Computed values

crystal  system  theory  remark  C_Q(⁷³Ge) [MHz]  local spin population from Voronoi analysis [electrons]
quartz-type GeO₂  Al(Ge)-P(Ge), charge +1, spin 1/2, about C1 symmetry, nucleus: Ge with 4 O at 1.72 to 1.83 Å, 1.83 Å from the atom with the most spin  r²SCAN on HSE06 geometries  HSE06, which gave the structure, may spread the hole too far  -36.7  -0.009